Calculated properties

compound; space group; functional; computed electronic band gap [eV]
In26TcP26Se; F-43m; HSE06 hybrid DFT; 0.00
Hf6Ge4Si4SbTe; Pmm2; r2SCAN meta-GGA; 0.00
Al2Ge3Se2; R-3m; HSE06 hybrid DFT; 0.96
BaCN2; I4/mcm; HSE06 hybrid DFT; 3.82